DFT results

GaSb2Te2Cl4 in P-1 / r²SCAN+rVV10 / formation energy per atom -0.8 eV per atom
monoclinic SnCdSbAs in No. 9 / DFT (r2SCAN) / formation energy per atom -0.1 eV per atom